Within LDA, Sn4Ge4TeSSe6 (No. 6) is found to have a computed band gap of 0.21 eV.